First-principles data

We ran DD-PBE0 on HSE06 geometries on a pair made of Ga incorporated on the Ti sublattice and Ga incorporated on the Ti sublattice in rutile TiO₂ (charge -1, spin 1/2, about C2 symmetry, nucleus: Ti with 6 O at 1.92 to 2.01 Å, 4.53 Å from the atom with the most spin, mean of 2 alike) (remark: this charge is never the stable one) and found that its isotropic HFCC of titanium-47 is -0.31 MHz, its ⁴⁷Ti anisotropic hyperfine coupling b (A∥ = a + 2b) is -0.12 MHz, its nuclear quadrupole coupling constant C_Q of ⁴⁷Ti is -19.9 MHz and its site spin magnetisation (Voronoi-cell integration) is 0.000 electrons.
When Ti incorporated on the Ga sublattice in monoclinic Ga₂O₃ (charge 0, spin 1/2, on the Ga site with 6 O at a mean 2.00 Å, about Cs symmetry, nucleus: Ti with 6 O at 1.96 to 2.14 Å, part of the defect and with the most spin) is calculated with DD-PBE0 on HSE06 geometries (remark: transition-metal guests' couplings missed their lab check; much of the isotropic part may be the PAW potential's error; the orbital term is left out, and may be large), the isotropic HFCC of titanium-47 is 40.3 MHz.
When a pair made of Mg incorporated on the Hf sublattice and Ti incorporated on the Hf sublattice in ferroelectric orthorhombic HfO₂ (charge -1, spin 1/2, about C1 symmetry, nucleus: Ti with 7 O at 1.78 to 2.52 Å, part of the defect, 3.53 Å from the atom with the most spin) is calculated with DD-PBE0 on HSE06 geometries (remark: transition-metal guests' couplings missed their lab check; this charge is never the stable one; the electron may be partly the host's own), the isotropic HFCC of titanium-47 is 0.03 MHz and the ⁴⁷Ti anisotropic hyperfine coupling b (A∥ = a + 2b) is -0.08 MHz.
We ran r²SCAN on HSE06 geometries on a pair made of F incorporated on the O sublattice and Ti incorporated on the Mg sublattice in MgO [Fm3̄m, no. 225] (charge 0, spin 3/2, about Cs symmetry, nucleus: Ti with 5 O at 2.22 to 2.23 Å and 1 F at 2.28 Å, part of the defect and with the most spin) (remark: transition-metal guests' couplings missed their lab check; much of the isotropic part may be the PAW potential's error; the orbital term is left out, and may be large; in a test radical the isotropic part was over 25% off the all-electron value) and found that its isotropic HFCC of titanium-47 is -1.36 MHz.